Simulation summary

DFT (r2SCAN) predicts that AgCd2GaS4 (space group I-42m) has a static ε_r of 9.1.
DFT-PBEsol predicts that LaLuO3 (space group P-6m2) has a static ε_r of 14.2. In experiments on LaLuO3 (perovskite, Pnma), the static permittivity is 22 (single crystal).
DFT (r2SCAN) gives GeGa2O4 (space group Ama2) (under biaxial strain of +1% in the (010) plane) a static ε_r of 9.1.
DFT (r2SCAN) gives Cd2GeSe4 (space group I-42m) (under biaxial strain of +1.6% in the (001) plane) a static ε_r of 9.7.
DFT (r2SCAN) predicts that Cs2AuAs (space group Cmcm) (under biaxial strain of +0.75% in the (001) plane) (remark: doubtful) has a static ε_r of 12.6.
DFT-PBEsol predicts that Cu3VS3Te (space group R3m) (remark: doubtful) has a static ε_r of 9.3.
DFT (r2SCAN) predicts that CdIn2GeO6 (space group R3) has a static ε_r of 13.3.
DFT (r2SCAN) predicts that K2LuInO4 (space group P2/m) has a static ε_r of 11.7.
DFT-PBEsol gives Mg3V2O8 (space group Cmce) (under biaxial strain of +1% in the (001) plane) a static ε_r of 9.8. Experimentally, unstrained Mg3V2O8 (Cmce) has a static permittivity of 9.4 (ceramic, microwave frequency).
DFT-PBEsol predicts that SrCu2O2 (space group I41/amd) (uniaxial strain ε = -1% along [001]) has a static ε_r of 15.6.
DFT-PBEsol gives AcAgOSe (space group P4/nmm) (under biaxial strain of +1.5% in the (110) plane) (remark: doubtful) a static ε_r of 21.2.
DFT-PBEsol predicts that Na2CaGeCl6 (space group R3) has a static ε_r of 11.8.
DFT (r2SCAN) gives CsBrF2 (space group Pnnm) a static ε_r of 5.2.
DFT-PBEsol predicts that ordered SrZr0.5Ti0.5O3 (space group C2/m) has a static ε_r of 80.1.
DFT-PBEsol predicts that CaNb2O6 (space group C2/m) (under biaxial strain of -0.5% in the (001) plane) has a static ε_r of 15.7. As measured, unstrained CaNb2O6 (Pbcn) has a static permittivity of 22.8 (298 K, component 11, at 5-500 kHz).
r2SCAN+D3(BJ)-ATM predicts that Cs2NaInH6 (space group Fm-3m) has a static ε_r of 9.4.